DFT results

| compound | theory | remark | solute segregation energy from the preferred site in bulk copper (negative for binding) [eV] |
|---|---|---|---|
| Ag transport along the Σ9 (221) symmetric [1-10]-tilt grain boundary in face-centered cubic Cu | r2SCAN meta-GGA | this method missed its lab check | -0.24 |